{"compound": "Ba5P4", "space_group": "Cmce", "method": "r²SCAN+rVV10 shifted to the HSE06 gap", "refractive index in the long-wavelength limit": 2.85, "high-frequency dielectric constant ε∞": 8.12, "refractive index n (λ = 589 nm)": 3.77, "long-wavelength birefringence": 0.031, "optical birefringence at 589 nm": 0.257, "direct-transition absorption onset at α = 1 × 10⁴ cm⁻¹ [eV]": 1.79}
{"compound": "Cs2Ge3Cl8", "space_group": "C2/m", "method": "r²SCAN+rVV10 shifted to the HSE06 gap", "refractive index in the long-wavelength limit": 1.93, "high-frequency dielectric constant ε∞": 3.73, "refractive index n (λ = 589 nm)": 2.00, "long-wavelength birefringence": 0.057, "optical birefringence at 589 nm": 0.064, "Abbe coefficient": 19}
{"compound": "MnGeS4", "space_group": "C2/m", "method": "r²SCAN+rVV10 shifted to the HSE06 gap", "refractive index in the long-wavelength limit": 3.32, "high-frequency dielectric constant ε∞": 11.0, "refractive index n (λ = 589 nm)": 4.21, "long-wavelength birefringence": 0.561, "optical birefringence at 589 nm": 1.370, "direct-transition absorption onset at α = 1 × 10⁴ cm⁻¹ [eV]": 1.61}
{"compound": "NaMnS2", "space_group": "Pmn21", "method": "r²SCAN shifted to the HSE06 gap", "refractive index in the long-wavelength limit": 2.65, "high-frequency dielectric constant ε∞": 7.02, "refractive index n (λ = 589 nm)": 3.08, "long-wavelength birefringence": 0.599, "optical birefringence at 589 nm": 1.174, "direct-transition absorption onset at α = 1 × 10⁴ cm⁻¹ [eV]": 1.57}
{"compound": "Ni2UO2(PO4)2", "space_group": "C2/m", "method": "r²SCAN+U shifted to the HSE06 gap", "refractive index in the long-wavelength limit": 1.86, "high-frequency dielectric constant ε∞": 3.45, "refractive index n (λ = 589 nm)": 1.90, "long-wavelength birefringence": 0.121, "optical birefringence at 589 nm": 0.125, "Abbe coefficient": 25}
{"compound": "Ca3(BH4)3(BO3)", "space_group": "Cmc21", "method": "r²SCAN shifted to the HSE06 gap", "refractive index in the long-wavelength limit": 1.66, "high-frequency dielectric constant ε∞": 2.75, "refractive index n (λ = 589 nm)": 1.68, "long-wavelength birefringence": 0.016, "optical birefringence at 589 nm": 0.017, "Abbe coefficient": 52}
{"compound": "Na2Sr3PaSe6", "space_group": "C2/m", "method": "r²SCAN+rVV10 shifted to the HSE06 gap", "refractive index in the long-wavelength limit": 2.17, "high-frequency dielectric constant ε∞": 4.70, "refractive index n (λ = 589 nm)": 2.26, "long-wavelength birefringence": 0.029, "optical birefringence at 589 nm": 0.040, "direct-transition absorption onset at α = 1 × 10⁴ cm⁻¹ [eV]": 3.37}
{"compound": "Ba4PSe2Cl", "space_group": "P2/m", "method": "r²SCAN+rVV10 shifted to the HSE06 gap", "refractive index in the long-wavelength limit": 2.33, "high-frequency dielectric constant ε∞": 5.45, "refractive index n (λ = 589 nm)": 2.49, "long-wavelength birefringence": 0.064, "optical birefringence at 589 nm": 0.237, "direct-transition absorption onset at α = 1 × 10⁴ cm⁻¹ [eV]": 1.41}
{"compound": "LiUN2", "space_group": "I41/amd", "method": "r²SCAN shifted to the HSE06 gap", "refractive index in the long-wavelength limit": 2.66, "high-frequency dielectric constant ε∞": 7.08, "refractive index n (λ = 589 nm)": 2.91, "long-wavelength birefringence": 0.004, "optical birefringence at 589 nm": 0.092, "direct-transition absorption onset at α = 1 × 10⁴ cm⁻¹ [eV]": 2.57}
{"compound": "Sr2ZnRuO5", "space_group": "Cmc21", "method": "r²SCAN shifted to the HSE06 gap", "refractive index in the long-wavelength limit": 2.16, "high-frequency dielectric constant ε∞": 4.64, "refractive index n (λ = 589 nm)": 2.26, "long-wavelength birefringence": 0.232, "optical birefringence at 589 nm": 0.302, "direct-transition absorption onset at α = 1 × 10⁴ cm⁻¹ [eV]": 3.12}
{"compound": "ordered InTe0.5Se0.5", "space_group": "P-6m2", "method": "r²SCAN+rVV10 shifted to the HSE06 gap", "refractive index in the long-wavelength limit": 2.95, "high-frequency dielectric constant ε∞": 8.73, "refractive index n (λ = 589 nm)": 3.18, "long-wavelength birefringence": 0.255, "optical birefringence at 589 nm": 0.018, "direct-transition absorption onset at α = 1 × 10⁴ cm⁻¹ [eV]": 0.76}
{"compound": "CuGaAl4Se8", "space_group": "P-42m", "method": "r²SCAN shifted to the HSE06 gap", "refractive index in the long-wavelength limit": 2.43, "high-frequency dielectric constant ε∞": 5.91, "refractive index n (λ = 589 nm)": 2.59, "long-wavelength birefringence": 0.066, "optical birefringence at 589 nm": 0.086, "direct-transition absorption onset at α = 1 × 10⁴ cm⁻¹ [eV]": 2.38}
{"compound": "La2WO6", "space_group": "P21/c", "method": "r²SCAN shifted to the HSE06 gap", "refractive index in the long-wavelength limit": 2.06, "high-frequency dielectric constant ε∞": 4.26, "refractive index n (λ = 589 nm)": 2.12, "long-wavelength birefringence": 0.058, "optical birefringence at 589 nm": 0.064, "Abbe coefficient": 28}
{"compound": "Cs2TlCd2Br7", "space_group": "I4/mmm", "method": "r²SCAN+rVV10 shifted to the HSE06 gap", "refractive index in the long-wavelength limit": 1.91, "high-frequency dielectric constant ε∞": 3.65, "refractive index n (λ = 589 nm)": 1.97, "long-wavelength birefringence": 0.004, "optical birefringence at 589 nm": 0.002, "Abbe coefficient": 18}
{"compound": "Fe6O7F5", "space_group": "C2", "method": "r²SCAN+U shifted to the HSE06 gap", "refractive index in the long-wavelength limit": 2.26, "high-frequency dielectric constant ε∞": 5.09, "refractive index n (λ = 589 nm)": 2.94, "long-wavelength birefringence": 0.475, "optical birefringence at 589 nm": 1.432, "direct-transition absorption onset at α = 1 × 10⁴ cm⁻¹ [eV]": 2.16}
{"compound": "C6H6N2O2", "space_group": "P21/c", "method": "r²SCAN+rVV10 shifted to the HSE06 gap", "refractive index in the long-wavelength limit": 2.02, "high-frequency dielectric constant ε∞": 4.08, "refractive index n (λ = 589 nm)": 2.31, "long-wavelength birefringence": 0.876, "optical birefringence at 589 nm": 1.377, "direct-transition absorption onset at α = 1 × 10⁴ cm⁻¹ [eV]": 2.65}
{"compound": "AcAlPuO6", "space_group": "P312", "method": "r²SCAN shifted to the HSE06 gap", "refractive index in the long-wavelength limit": 2.05, "high-frequency dielectric constant ε∞": 4.20, "refractive index n (λ = 589 nm)": 2.13, "long-wavelength birefringence": 0.168, "optical birefringence at 589 nm": 0.217, "Abbe coefficient": 14}
{"compound": "Fe3CrSb2(PO4)6", "space_group": "R3", "method": "r²SCAN+U shifted to the HSE06 gap", "refractive index in the long-wavelength limit": 1.81, "high-frequency dielectric constant ε∞": 3.28, "refractive index n (λ = 589 nm)": 1.86, "long-wavelength birefringence": 0.048, "optical birefringence at 589 nm": 0.050, "Abbe coefficient": 23}
{"compound": "YSe2", "space_group": "P21/c", "method": "r²SCAN shifted to the HSE06 gap", "refractive index in the long-wavelength limit": 3.55, "high-frequency dielectric constant ε∞": 12.6, "refractive index n (λ = 589 nm)": 3.98, "long-wavelength birefringence": 1.209, "optical birefringence at 589 nm": 1.335, "direct-transition absorption onset at α = 1 × 10⁴ cm⁻¹ [eV]": 1.69}
{"compound": "NaCoH2BP2O9", "space_group": "P21/c", "method": "r²SCAN+U shifted to the HSE06 gap", "refractive index in the long-wavelength limit": 1.58, "high-frequency dielectric constant ε∞": 2.50, "refractive index n (λ = 589 nm)": 1.59, "long-wavelength birefringence": 0.030, "optical birefringence at 589 nm": 0.031, "Abbe coefficient": 77}
{"compound": "Cs2AsOF5", "space_group": "I4mm", "method": "r²SCAN shifted to the HSE06 gap", "refractive index in the long-wavelength limit": 1.48, "high-frequency dielectric constant ε∞": 2.20, "refractive index n (λ = 589 nm)": 1.49, "long-wavelength birefringence": 0.019, "optical birefringence at 589 nm": 0.020, "Abbe coefficient": 75}
{"compound": "Ag3PtRh3O8", "space_group": "C2/m", "method": "r²SCAN shifted to the HSE06 gap", "refractive index in the long-wavelength limit": 2.62, "high-frequency dielectric constant ε∞": 6.87, "refractive index n (λ = 589 nm)": 2.94, "long-wavelength birefringence": 0.173, "optical birefringence at 589 nm": 0.186, "direct-transition absorption onset at α = 1 × 10⁴ cm⁻¹ [eV]": 2.28}
{"compound": "CoTe2O5", "space_group": "Pbcn", "method": "r²SCAN+U shifted to the HSE06 gap", "refractive index in the long-wavelength limit": 2.14, "high-frequency dielectric constant ε∞": 4.58, "refractive index n (λ = 589 nm)": 2.22, "long-wavelength birefringence": 0.049, "optical birefringence at 589 nm": 0.061, "Abbe coefficient": 18}
{"compound": "Zn4B6O12Se", "space_group": "I-43m", "method": "r²SCAN shifted to the HSE06 gap", "refractive index in the long-wavelength limit": 1.79, "high-frequency dielectric constant ε∞": 3.22, "refractive index n (λ = 589 nm)": 1.81, "Abbe coefficient": 56, "direct-transition absorption onset at α = 1 × 10⁴ cm⁻¹ [eV]": 6.21, "theoretical absorption onset relative to the band gap [eV]": 0.01}